Computed values

RPBE gives the (010) Cu$_2$NiGe surface in Pmmn (slab: large) a RPBE adsorption energy of H of -0.36 eV, a RPBE adsorption energy of S of -0.94 eV and a RPBE adsorption energy difference E$_{ads}$(H) − E$_{ads}$(S) of 0.58 eV.